Calculations on strontium fluorotitanate (SrTiF₆) (R3̄m, No. 166) with r2SCAN meta-GGA yield an incompressibility of 68 GPa. Calculations on Co₁₆Mn₈Si₇B (Fm3̄m, No. 225) with r2SCAN meta-GGA yield an incompressibility of 241 GPa. With r2SCAN meta-GGA, we obtain for Fe₂ThGeC (P4mm, No. 99) an incompressibility of 109 GPa. With r2SCAN+U, we obtain for V₃TaO₈ (C2, No. 5) an incompressibility of 219 GPa. With r2SCAN+U, we obtain for LuTiO3 (Cc) an incompressibility of 168 GPa. Calculations on Fe₇B₃ (P6₃mc, No. 186) with r2SCAN meta-GGA yield an incompressibility of 214 GPa. With r2SCAN meta-GGA, we obtain for Ti4CoC2 (Cmcm) an incompressibility of 192 GPa. Calculations on CdTi₃C₂ (R3̄m, No. 166) with r2SCAN meta-GGA yield an incompressibility of 140 GPa. With r2SCAN meta-GGA, we obtain for SnCoY (P4/nmm, No. 129) an incompressibility of 76 GPa. Calculations on ordered MnSb₀.₅As₀.₅ (P6̄m2, No. 187) with r2SCAN meta-GGA yield an incompressibility of 57 GPa. With r2SCAN+U, we obtain for Co₂Zn₅O₈ (Cm, No. 8) an incompressibility of 164 GPa. Calculations on SbAsTe₃ (C2/m, No. 12) with r2SCAN+rVV10 yield an incompressibility of 25 GPa. Calculations on elpasolite AlNaK₂H₆ with r2SCAN meta-GGA yield an incompressibility of 30 GPa. Calculations on Pt₂MnB (R3m, No. 160) with r2SCAN meta-GGA yield an incompressibility of 188 GPa. As measured, CaCO3 (R-3c) has a bulk modulus of 70 GPa (calcite). With r2SCAN meta-GGA, we obtain for calcite CaCO3 (R-3c) an incompressibility of 83 GPa. Calculations on CrPdGe (P-62m) with r2SCAN meta-GGA yield an incompressibility of 133 GPa.